bare buckled-dimer Si(100), p(2×2) cell, following iodine adsorption to 8.5 × 10¹⁴ cm⁻² (1.18 nm² surface cell) was studied in r2SCAN+rVV10 (remark: a rebuilt layer, which a real surface needn't reach), where its number of broken back bonds in the cell equals 4.
the surface obtained from bare a-Al<sub>2</sub>O<sub>3</sub> by exchanging 5.4 O per nm² for 2 F apiece (1.11 nm² surface cell) was studied in r2SCAN+rVV10 (remark: a rebuilt layer, which a real surface needn't reach; one patch of a glass that a learned potential made; the slab may be too thin), where its number of broken back bonds in the cell equals 3.
Within r2SCAN+rVV10, H-adsorbed Co(0001) (θ = 14.3 H/nm², initially adsorbate-free surface) (0.63 nm² surface cell) is found to have a number of broken back bonds in the cell of 0.
Within r2SCAN+rVV10, Si–Co–Si-terminated CoSi<sub>2</sub>(111) dosed from the pristine state to 12.8 adsorbed Br per nm² (1.10 nm² surface cell) (remark: a rebuilt layer, which a real surface needn't reach) is found to have a number of broken back bonds in the cell of 9.